Calculated properties

When tetragonal SrAl2SnO6 (strontium aluminum tin oxide) (I-42m) is calculated with SevenNet-0 (machine-learned potential) (remark: without LO-TO splitting), the highest phonon wavenumber at q = 0 (without LO–TO splitting) is 725 1/cm. As measured, unstrained FeTe (P4/nmm) has a density of 6.8 g/cm³. When orthorhombic ferrous telluride (Cmme) ((001)-plane biaxial strain: -1.2%) is calculated with rev-vdW-DF2, the unit-cell edge length a is 5.123 angstrom, the b-axis length is 5.299 angstrom, the c is 6.337 angstrom, the ρ is 7.082 g cm⁻³, the average distance from each atom to its closest neighbor is 2.530 angstrom and the min. Te–1NN distance is 2.530 angstrom. We ran EAM (force field) on Cu2Co3 (P-3m1) and found that its lowest optical-branch frequency at the BZ center (negative for an imaginary mode) is 85.28 1/cm. When trigonal lanthanum yttriate (P3m1) ((0001)-plane biaxial strain: -1.2%) is calculated with DFT-PBE, the calculated lowest direct band-gap energy E_dir is 4.475 eV.